formula & space group & lab value & functional & result \\
\hline
Nb$_2$P$_3$Ta & #5 & - & PET-OMAD-S+D3(BJ) (machine-learned potential) & G$_{Hill}$ 106.2 GPa; modulus of elasticity (Hill average) 270.8 GPa; Hill-averaged Poisson ratio 0.275 \\
zinc-blende mercury sulfide & - & C11 81.3 GPa (β, 300 K), C12 62.2 GPa (β, 300 K), C44 26.4 GPa (β, 300 K) & DFT-PBEsol & G$_{Hill}$ 15.85 GPa; modulus of elasticity (Hill average) 43.72 GPa; elastic stiffness coefficient c$_{11}$ 71.34 GPa; elastic stiffness coefficient c$_{12}$ 54.68 GPa; elastic stiffness coefficient c$_{44}$ 24.34 GPa; Hill-averaged Poisson ratio 0.379 \\
AuBiInNi$_2$ & #156 & - & SevenNet-0 (machine-learned potential) & G$_{Hill}$ 17.47 GPa; modulus of elasticity (Hill average) 49.38 GPa; elastic stiffness coefficient c$_{11}$ 132.8 GPa; elastic stiffness coefficient c$_{12}$ 100.5 GPa; elastic stiffness coefficient c$_{13}$ 73.49 GPa; elastic stiffness coefficient c$_{33}$ 109.3 GPa \\
CoIr2Ni5Si8 & Pm & - & MACE-MPA-0 (machine-learned potential) & G$_{Hill}$ 72.57 GPa; modulus of elasticity (Hill average) 190.7 GPa; Γ-point frequency of the computational cell's topmost phonon branch 413.1 cm-1; Hill-averaged Poisson ratio 0.314; longitudinal sound speed in the polycrystalline material 5.827 km s⁻¹; transverse sound velocity v$_t$ of the polycrystalline aggregate 3.036 km s⁻¹ \\